Calculated properties

With DFT (PBEsol), we obtain for Zr2Nb2CN (space group P2/m) a computed bandgap of 0.00 eV.
Calculations on SrCdSi (space group P63/mmc) with WC (remark: without LO-TO splitting) yield a highest phonon wavenumber at q = 0 (without LO–TO splitting) of 281 cm-1.
With TM, we obtain for Ca3VO4 (space group P2/c) (remark: doubtful: it includes the strain energy of another functional's geometry) a formation enthalpy of -2.73 eV atom⁻¹.
With r2SCAN meta-GGA, we obtain for Mg3ZnO4 (space group Pmmm) (+2.4% biaxial strain in the (001) plane) a volume of 9.7 Å³ per atom.
Calculations on Mg3PdGa2Al3 (space group P-62m) with DFT (PBEsol) yield a DOS within ~0.2 eV of E_F of 0.342 states/eV per atom.
With HSE12s, we obtain for In3AlNSb3 (space group Amm2) a volume of 27.8 Å³ per atom.
Calculations on InGa3TeSe2S (space group Cm) with HSE06+D3(BJ) yield a computed bandgap of 1.50 eV.
With r2SCAN+SOC, we obtain for ReB3 (space group R-3m) a formation enthalpy of -0.10 eV atom⁻¹.
With DFT (PBEsol), we obtain for Nb5Fe (space group P4/mmm) (+1.6% biaxial strain parallel to (001), zero out-of-plane strain) a DOS within ~0.2 eV of E_F of 1.001 states/eV per atom, a DOS spin polarization near E_F of 5.96 %, a maximum atom-resolved spin moment of 1.178 μ_B, an elastic strain energy of 10.48 meV/atom and an average in-plane stress (σ_xx + σ_yy)/2 (tensile > 0) of 6.273 GPa.
Calculations on GaIn3As3Sb (space group Cm) with HSE06 hybrid DFT yield a formation enthalpy of -0.34 eV atom⁻¹.
Calculations on Cu3Ir4Si2 (space group P-3m1) with MACE-MPA-0 (machine-learned potential) yield a compression modulus of 247 GPa.
Calculations on KTlCu4Nb2S8 (space group Pm) ((100)-plane biaxial strain: -1%) with r2SCAN meta-GGA yield a cell parameter a of 5.523 Å, a b of 7.354 Å, a c-axis lattice parameter of 9.457 Å, a ρ of 4.216 g/cm3, a mean nearest-neighbour distance of 2.426 Å and a distance from niobium to the closest atom in its first coordination shell of 2.282 Å.
Calculations on Ca2RhCuN (space group P4/mmm) with HSE06 hybrid DFT (remark: without LO-TO splitting) yield a highest phonon wavenumber at q = 0 (without LO–TO splitting) of 782 cm-1.
With HSE06 hybrid DFT, we obtain for MgSe (space group F-43m) (on the lattice of MgPo) a computed minimum vertical band gap of 2.225 eV. As measured, unstrained MgSe (zincblende, F-43m) has a band gap of 4.0 eV.
Calculations on KAg2VO4 (space group I-42m) with r2SCAN meta-GGA (remark: doubtful) yield an average electron effective mass of 1.18 m₀.
With HSE06 hybrid DFT, we obtain for ScRuGa (space group Cmcm) a volume of 16.7 Å³ per atom.